According to MACE-MPA-0 (machine-learned potential), Ni2HfGe in #194 has an arithmetic mean of the Voigt and Reuss shear moduli of 85.39 GPa, a Hill-averaged Young's modulus of 219.9 GPa, a C11 of 300.2 GPa, a C12 of 141.7 GPa, a C13 of 90.46 GPa and a C33 of 312.1 GPa.